We ran MACE-MPA-0 (machine-learned potential) on CaMg2Sb2O8 [P-3] and found that its energy of formation is -2.12 eV per atom. When ordered TiTaSi0.25Ge0.75 [Amm2] is calculated with DFT-PBEsol, the energy of formation is -0.53 eV per atom.